| compound | space group | functional | formation energy [eV per atom] |
|---|---|---|---|
| IrAt3 | C2/m | r2SCAN+rVV10 | 0.00 |
| MnRu6Ga5 | Cmmm | r2SCAN meta-GGA | -0.34 |